First-principles data

[ωB97M-V//ωB97X-D3(BJ)] the gas-phase reaction Si(CH3)3(N(CH3)2) + cyclo[NHSiH2NHSiH2] → Si(CH3)3(cyclo[NSiH2NHSiH2]) + HN(CH3)2, second reactant: a molecular model of a silazane ring of two Si; surface modeled: silicon nitride: Eckart tunnelling factor κ at 100 °C for the highest TS = 1, Eckart tunnelling factor κ at 200 °C for the highest TS = 1, Eckart tunnelling factor κ at 300 °C for the highest TS = 1, Eckart tunnelling factor κ at 400 °C for the highest TS = 1